Simulation summary

Formula  Space group  System  Method  Result
LiZn2VMoO8  R3  -  r2SCAN  magnetic moment 0.00 μB per atom
NbGeB  Cmcm  -  r2SCAN  magnetic moment 0.00 μB per atom
Na3CuSe2(11-20)  R-3c  -  the study of adsorption in HSE06+D4 (starting from r²SCAN's structures)  adsorption energy of CO by HSE06+D4 -0.25 eV
Sn5O6(010)  Cc  -  r2SCAN  surface energy 0.52 J/m²
BiMg2TaO6  R3  -  an optimally tuned hybrid with spin-orbit coupling  computed band gap 3.85 eV
SiOS3  P31  N on O's site  r²SCAN+rVV10, against HSE06's band edges  defect's donor level, below the conduction-band bottom 3.38 eV; defect's acceptor level, above the valence-band top 1.33 eV; defect's deepest level, from the nearer band edge 1.33 eV; peak energy of the acceptor's emission 2.08 eV; defect's classical barrier to capture 4.67 eV
KEuF4  Pnma  -  r2SCAN  bulk modulus 68 GPa
ThV2SiCP  P4/mmm  -  r2SCAN  formation energy -0.81 eV per atom
NaY3SiS7  P63  -  r2SCAN  magnetic moment 0.00 μB per atom
SrTh3RuS3  Pm-3m  -  the learned potential PET-MAD, at its own relaxed structure and not DFT's  volume in a learned potential, at its own relaxed structure 24.71 Å³ per atom; formation energy in a learned potential, at its own relaxed structures -1.787 eV per atom; energy above rivals in a learned potential, at its own relaxed structures 2 meV per atom
Ag15Al8RhB8Se32  P-4  -  r²SCANh  formation energy -0.45 eV per atom
VMo2CrAl6Si2  P1  -  r2SCAN  density 4.86 g/cm³; energy above competing phases 108 meV/atom; cohesive energy 4.46 eV/atom; states at Fermi level 0.31 per eV per atom